When Ag2Ru2O7 (C2/m) is calculated with DFT-r2SCAN, the first moment of the normalized phonon density of states is 322 cm⁻¹, the Debye temperature ΘD based on the mean phonon frequency ⟨ω⟩ is 617 K, the maximum phonon gap width Δω_max is 163 cm⁻¹, the phonon zero-point energy EZP is 59.8 meV/atom and the mass-specific isochoric heat capacity at 298 K is 0.408 kJ/(kg K).